First-principles data

## PbSnSSe (R3m, No. 160), (11-20) slab, 4.3 Å film
DFT-r2SCAN results
electron affinity (EA): 3.27 eV